First-principles data

Experiment gives Ni3Sn (LT, P63/mmc) a formation enthalpy of -93.8 kJ/mol (298 K).
Task: estimate the r²SCAN result for Ni3Sn in I4/mmm, #139.
Answer: formation enthalpy -0.11 eV per atom